Computed values

* HfO2 on Si(001), Hf atom (bonded to 7 O at 2.05 to 2.25 Å; 5.9 Å into the amorphous HfO2 from the interface) in a stack: r²SCAN ΔSCF on HSE06 geometries (remark: atoms' shifts narrowly missed their lab check; one small model of the interface; a final state kept from drawing electrons into an empty level; the frozen core made Hf's shifts 21% too large in test molecules) ΔEB(Hf 4f) referenced to the average line position inside the a-HfO₂ layer 0.07 eV
* m-HfO₂(001)/a-SiO₂ heterostructure, Hf atom (bonded to 7 O at 2.04 to 2.21 Å; 3.4 Å from the defect's centre; 4.1 Å into the monoclinic HfO2 from the interface) at interstitial H (charge +1; 4.8 Å into the monoclinic HfO2 from the interface) in a stack: HSE06 ΔSCF (remark: atoms' shifts narrowly missed their lab check; one small model of the interface; the frozen core made Hf's shifts 21% too large in test molecules) Hf 4f core-level shift (CLS) referenced to the mean binding energy within the m-HfO₂ in the absence of the defect 0.18 eV
* orthorhombic Hf₀.₅Zr₀.₅O₂ sandwiched between two TiN(111) electrodes with 5.6 extra O/nm², Hf atom (bonded to 5 O at 2.05 to 2.15 Å and 1 F at 2.17 Å; bonded to the added F; 3.0 Å into the orthorhombic Hf0.5Zr0.5O2 from the electrode's outer plane that the polarization points towards) at F on O's site (2.0 Å into the orthorhombic Hf0.5Zr0.5O2 from the electrode's outer plane that the polarization points towards) in a stack: PBEsol ΔSCF on r²SCAN geometries (remark: atoms' shifts narrowly missed their lab check; one small model of the interface; the oxide has a head-to-head domain wall; without the defect, a final state screened by an electron from the metal, up to 1 eV under the poorly screened one; a final state screened by an electron from the metal, up to 1 eV under the poorly screened one; the frozen core made Hf's shifts 21% too large in test molecules) Hf 4f BE shift vs. the same atom without the defect -0.34 eV, initial-state term of ΔEB(Hf 4f) relative to the same atom in the defect-free model -0.36 eV, final-state component of the Hf 4f CLS vs. the same atom in the defect-free cell 0.02 eV
* monoclinic HfO2(010) between TiN(001) electrodes, Hf atom (bonded to 1 H at 1.95 Å, 5 O at 2.01 to 2.50 Å and 1 N at 2.52 Å; bonded to the added H; 2.6 Å into the monoclinic HfO2(010) from the electrode's outer plane) at H on O's site (1.8 Å into the monoclinic HfO2(010) from the electrode's outer plane) in a stack: PBEsol ΔSCF on r²SCAN geometries (remark: atoms' shifts narrowly missed their lab check; one small model of the interface; the stack has a lower, rebuilt form; without the defect, a final state screened by an electron from the metal, up to 1 eV under the poorly screened one; a final state screened by an electron from the metal, up to 1 eV under the poorly screened one; the frozen core made Hf's shifts 21% too large in test molecules) Hf 4f BE shift vs. the same atom without the defect 0.39 eV, initial-state term of ΔEB(Hf 4f) relative to the same atom in the defect-free model 0.68 eV, final-state component of the Hf 4f CLS vs. the same atom in the defect-free cell -0.29 eV
* baddeleyite-type hafnium(IV) oxide, Br_O, charge +3, on the O site with 3 Hf at 2.04 to 2.14 Å, atom: Hf with 6 O at 1.99 to 2.30 Å and 1 Br at 2.55 Å, 2.4 Å from the defect: r²SCAN ΔSCF (remark: such values missed their lab check, which had only other elements; the frozen core may make Hf's shifts 10 to 20% too large) Hf 4f binding energy shift with respect to the pristine bulk 0.80 eV, initial-state contribution to the Hf 4f core-level shift relative to the perfect crystal 0.89 eV, final-state relaxation contribution to the Hf 4f BE shift from the perfect-lattice value -0.09 eV
* a-HfO₂ on a-Al₂O₃, Hf atom (bonded to 5 O at 1.94 to 2.13 Å; 4.3 Å into the amorphous HfO2 from the interface) in a stack: HSE06 ΔSCF (remark: atoms' shifts narrowly missed their lab check; one small model of the interface; the frozen core made Hf's shifts 21% too large in test molecules) ΔEB(Hf 4f) referenced to the average line position inside the a-HfO₂ layer 0.00 eV
* a-HfO₂ on a-In₃GaZn₂O₈, Hf atom (bonded to 5 O at 1.92 to 2.14 Å; 4.0 Å into the amorphous HfO2 from the interface) in a stack: HSE06 ΔSCF (remark: atoms' shifts narrowly missed their lab check; one small model of the interface; the frozen core made Hf's shifts 21% too large in test molecules) ΔEB(Hf 4f) referenced to the average line position inside the a-HfO₂ layer -0.22 eV
* ordered Hf₀.₅Zr₀.₅O₂ (Pc), Si_Hf-V_O, polar orthorhombic phase, Hf and Zr in alternate (001) planes, charge -2, on the O site with 2 Hf at 2.04 to 2.13 Å and 1 Zr at 2.17 Å, atom: Hf with 6 O at 2.05 to 2.42 Å and 1 Si at 2.89 Å, 2.1 Å from the defect: HSE06 ΔSCF on r²SCAN geometries (remark: such values missed their lab check, which had only other elements; the frozen core may make Hf's shifts 10 to 20% too large) Hf 4f binding energy shift with respect to the pristine bulk -1.00 eV
* InGaZnO4 (P2/m), Hf on In's site next to Li on Zn's site, Ga and Zn ordered in rows, charge 0, on the In site with 6 O at 2.17 to 2.23 Å, atom: Hf with 7 O at 2.03 to 2.35 Å, part of the defect: PBEsol ΔSCF on r²SCAN geometries (remark: such values missed their lab check, which had only other elements; the frozen core may make Hf's shifts 10 to 20% too large) Hf 4f XPS chemical shift vs. Hf on the Ga site (q = +1) -0.08 eV
* a-HfO₂ on a-InGaZn₄O₇, Hf atom (bonded to 5 O at 2.00 to 2.29 Å and 1 F at 2.12 Å; bonded to the added F; 0.4 Å into the amorphous HfO2 from the interface) at an O vacancy with added F (charge +1; 0.3 Å into the amorphous InGaZn4O7 from the interface) in a stack: r²SCAN ΔSCF on HSE06 geometries (remark: atoms' shifts narrowly missed their lab check; one small model of the interface; the frozen core made Hf's shifts 21% too large in test molecules) ΔBE(Hf 4f) vs. the interior mean of defect-free amorphous HfO₂ 0.49 eV
* orthorhombic Hf0.5Zr0.5O2(100) on amorphous SiO2, Hf atom (bonded to 6 O at 2.07 to 2.32 Å; 1.9 Å from the defect's centre; 1.4 Å into the orthorhombic Hf0.5Zr0.5O2 from the interface) at an O vacancy (charge 0; 0.4 Å into the orthorhombic Hf0.5Zr0.5O2 from the interface) in a stack: HSE06 ΔSCF (remark: atoms' shifts narrowly missed their lab check; one small model of the interface; the alloy is an ordered stand-in; the frozen core made Hf's shifts 21% too large in test molecules) core-level Hf 4f binding-energy shift (relative to the mean line inside the orthorhombic Hf0.5Zr0.5O2 without the defect) -0.74 eV
* a-HfO₂ on a-InGaZnO₄, Hf atom (bonded to 6 O at 2.02 to 2.27 Å and 1 F at 2.19 Å; bonded to the added F; 2.2 Å into the amorphous HfO2 from the interface) at an O vacancy with added 2 F (charge +2; 0.9 Å into the amorphous HfO2 from the interface) in a stack: HSE06 ΔSCF (remark: atoms' shifts narrowly missed their lab check; one small model of the interface; includes a wider rearrangement of the stack; atoms move off their sites; the frozen core made Hf's shifts 21% too large in test molecules) ΔBE(Hf 4f) vs. the interior mean of defect-free amorphous HfO₂ 0.28 eV
* a-HfO₂-coated MoS₂ monolayer, Hf atom (bonded to 7 O at 2.01 to 2.28 Å and 1 H at 2.27 Å; bonded to the added H; 5.7 Å into the amorphous HfO2 from the interface) at interstitial H (charge +1; 3.7 Å into the amorphous HfO2 from the interface) in a stack: HSE06 ΔSCF on HSE06+D3(BJ) geometries (remark: atoms' shifts narrowly missed their lab check; one small model of the interface; the frozen core made Hf's shifts 21% too large in test molecules) Hf 4f BE shift vs. the same atom without the defect 0.47 eV